First-principles data

## ordered Sn<sub>0.1</sub>Si<sub>0.9</sub> (I-4, #82), neutral vacant Sn site (Va<sub>Sn</sub>), 40 atoms per supercell
PBEsol results
remark: doubtful: the moment doesn't fit the electron count, so bands are partly filled on this k-mesh
net magnetic moment of the simulation cell (spin only): 1.749 Bohr magnetons
largest on-site spin moment: 0.106 Bohr magnetons

## hexagonal close-packed Al, (10-11) facet, film 6.5 angstroms in thickness
HSEsol results
mean density of states in a window of roughly ±0.2 eV centred on E<sub>F</sub>: 0.341 states/eV per atom

## Ni<sub>2</sub>Ga<sub>2</sub>Al (P-3m1, #164), (11-20) facet, film 6.0 angstroms in thickness
HSE06 results
remark: doubtful: it includes the strain energy of another functional's geometry
γ<sub>surf</sub>: 1.59 J m⁻²

## MnCoPdNi (P4<sub>2</sub>/mmc, #131), neutral vacant Mn site (Va<sub>Mn</sub>), 32 atoms per supercell
r2SCAN results
mean density of states in a window of roughly ±0.4 eV centred on E<sub>F</sub>: 0.653 states/eV per atom
spin polarization ratio near the Fermi energy: -51.20 %
net magnetic moment of the simulation cell (spin only): 48.96 Bohr magnetons
largest on-site spin moment: 3.776 Bohr magnetons